Computed values

PBEsol on r2SCAN+rVV10 geometries gives a free-standing (110) film of 8 cation layers cut from polar orthorhombic (Pca21) Hf0.5Zr0.5O2 (polar axis c, Hf and Zr in alternate planes, with 1 HCl taken up on each face per 37 Å² cell) (remark: not checked against measurements) a surface energy γ (mean of both faces, relative to the crystal and free HCl at 0 K) of 0.53 J/m^2, an E − E_ref (ref.: bulk monoclinic P21/c with isolated HCl at 0 K) of 208.8 meV per cation, a parent-crystal ΔE vs. bulk monoclinic (P21/c) of 55.8 meV per cation and a ΔE per adsorbed HCl with respect to the clean film (negative when adsorption is favored) of -2.432 eV.

RPBE//rev-vdW-DF2 predicts that a (310)-oriented surface of CuAl intermetallic (space group C2/m) (outer planes as cut: Cu/Al/Cu/Al at depths of 0.0/0.2/0.6/0.9 Å, axes: 12.1 × 4.1 × 6.9 Å) (remark: not checked against measurements) has a surface energy γ (at mid-range chemical potentials) of 1.39 J/m^2.